DFT results

CsInS2 (space group R-3m, no. 166), same cell size and shape as CsScS2 by r²SCAN0 => computed band gap 4.06 eV
Sc2RuPt (space group Fm-3m, no. 225) by vdW-DF-C09 => density of states within about 0.2 eV of the Fermi level 0.297 states/eV per atom, mean Fermi velocity 5.305 10⁵ m/s, shear modulus (Hill average) 63.96 GPa, Young's modulus (Hill average) 169.9 GPa, elastic constant C11 235.6 GPa, elastic constant C12 129.7 GPa
Ge3TeS3Se2 (space group P3m1, no. 156) by HSE06+D3(BJ) (remark: doubtful: it includes the strain energy of another functional's geometry) => formation energy -0.20 eV/atom
Ga3BN3Sb (space group Cm, no. 8), pressurized to 9 GPa by r²SCAN => density 6.131 g/cm³, mean distance to the nearest neighbour 1.790 Å, mean distance from the Sb site to its first shell of neighbours 2.458 Å
super-tetragonal bismuth ferrite, under uniaxial strain of +3% in the [100] direction, other dimensions fixed by r²SCAN+rVV10 => mean electron effective mass 0.34 m_e
Ni (nickel) (space group Fm-3m, no. 225), uniaxial strain ε = -1.5% along [111] by vdW-DF-cx => density of states within about 0.2 eV of the Fermi level 1.684 states/eV per atom, mean Fermi velocity 2.827 10⁵ m/s, spin polarisation near the Fermi level -79.78 %, largest spin moment on one atom 0.611 μB, energy relative to the unstrained cell 2.425 meV/atom, uniaxial stress, positive in tension -4.629 GPa; vs expt.: unstrained Ni (fcc, Fm-3m): ordered moment 0.6 μB (for Ni, 0 K, neutron diffraction)
Fe7GaAl4 (space group P-3m1, no. 164) by HISS => net magnetic moment 1.53 μB/atom
YSc2Ga2N5 (space group R3m, no. 160), same cell size and shape as YSc2In2N5 by r²SCAN => hole mass (harmonic mean over directions) 0.645 m_e
Al5GaPAs2Sb3 (space group Cm, no. 8) by LDA => computed smallest direct gap 0.559 eV
HfIr6Sn (space group Amm2, no. 38) by r²SCAN => density of states within about 0.4 eV of the Fermi level 0.715 states/eV per atom, energy relative to the P4/mmm order 11.70 meV/atom
ordered YSi0.5Ge0.5 (space group Amm2, no. 38) by MACE-MPA-0 (machine-learned potential) => volume 22.4 Å³/atom
Nb2VS4Te2 (space group P3m1, no. 156) by optPBE-vdW => density of states within about 0.2 eV of the Fermi level 0.906 states/eV per atom, spin polarisation near the Fermi level -0.96 %, largest spin moment on one atom 0.835 μB
CoSCl (space group C2/m, no. 12) by r²SCAN+rVV10 => mean distance from the S site to its 3 nearest neighbours 2.186 Å
Zr3Pd4Sb2As2 (space group I-42m, no. 121) by GGA-PBEsol => formation energy -0.73 eV/atom
CsTmS2 (space group R-3m, no. 166), +2% biaxial strain parallel to (0001) by GGA-PBEsol => net magnetic moment 0.50 μB/atom
Zr3MoSe6 (space group R-3, no. 148) by HSE => largest spin moment on one atom 1.756 μB